## rhombohedral CsNpI6 (space group No. 166)
r2SCAN+U results
volume per atom: 48.8 A^3/atom

## hexagonal YAuSi (space group No. 187)
r²SCAN results
Y 4d PDOS at E_F (states/eV/Y atom): 0.80
Au 5d PDOS at E_F (states/eV/Au atom): 0.10
Si 3p PDOS at E_F (states/eV/Si atom): 0.35

## monoclinic Zr2Au3Al2 (space group No. 12)
r²SCAN results
optical absorption per unit volume of a small spherical particle in water between 400 and 700 nm: 15 μm²/μm³
optical absorption per unit volume of a small spherical particle in water between 700 and 1350 nm: 4.0 μm²/μm³

## Y6GeTe2S3 (space group C2/m)
r²SCAN results
remark: metallic, and in good metals electrons carry most of the heat
bulk modulus divided by modulus of rigidity: 1.62
speed of longitudinal sound waves: 5.09 km/s
shear sound velocity: 2.96 km/s
average sound speed v_avg: 3.28 km/s
Debye temperature: 336 K
minimum lattice contribution to the thermal conductivity: 0.72 W/mK